Computed values

Formula & Symmetry & System & Theory & Remark & E_f [eV] \\
\hline
TaW2MoS8 & Cm & neutral Mo-on-W antisite (site 2 of 2), 24-atom cell, from the pure elements & vdW-DF & doubtful: it includes the strain energy of another functional's geometry & -0.25 \\
Hf2CrRh & P4/mmm & neutral Hf vacancy, 32-atom cell, from the pure elements & r²SCAN+rVV10 & - & 3.38 \\
MoTi7CN3 & Cm & neutral Mo_i center, 36-atom host supercell, chemical potentials taken from the elemental phases & PET-OMat-S (machine-learned potential) & - & 3.67 \\
Fe2Te3Se & Pm & neutral V_Se center, 24-atom host supercell, chemical potentials taken from the elemental phases & r²SCAN+rVV10 & - & 3.49 \\
Ga3Cs2 & Fmmm & neutral F_i center, 30-site supercell, μ_Cs at the Cs-rich limit & HSE06 & doubtful: it includes the strain energy of another functional's geometry & -3.98 \\
Al4Pd4Ca3 & I-42m & neutral V_Al center, 33-atom host supercell, chemical potentials taken from the elemental phases & HSE06 & doubtful: it includes the strain energy of another functional's geometry & 1.57 \\
AlGa2PSb2 & P1 & neutral Al_Ga center (site 3 of 4), 36-atom host supercell, chemical potentials taken from the elemental phases & LDA & doubtful: it includes the strain energy of another functional's geometry & -0.24 \\
CuNi2GeO6 & R3 & neutral Ni vacancy (site 1 of 2), 40-atom cell, from the pure elements & r²SCAN & doubtful: the cells may be in different spin or electronic states, so their differences needn't come from the stated change & 4.32 \\
Ni7Cr & Fm-3m & neutral C_i center, 32-site supercell, μ_Ni at the Ni-rich limit & BEEF-vdW & doubtful: it includes the strain energy of another functional's geometry & 1.23 \\
MoWV2Te8 & P3m1 & neutral v_Te center (site 7 of 8), 48-atom host supercell, chemical potentials taken from the elemental phases & LDA & doubtful: it includes the strain energy of another functional's geometry & 1.22 \\
AlInMg3O6 & R3m & neutral V_O center (site 6 of 6), 33-atom host supercell, chemical potentials taken from the elemental phases & WC & doubtful: it includes the strain energy of another functional's geometry & 4.68 \\
Al5NiRu5Nb & I-4m2 & neutral V_Al center (site 1 of 3), 24-atom host supercell, chemical potentials taken from the elemental phases & PET-OMAD-S (machine-learned potential) & - & 4.62 \\